Ba2SrZr2Nb2O12 (space group R-3m) by LDA (remark: doubtful: it includes the strain energy of another functional's geometry) -> ΔH_mix relative to Sr₃Zr₂Nb₂O₁₂ (R-3m) and Ba₃Zr₂Nb₂O₁₂ (R-3m) -1.928 meV/atom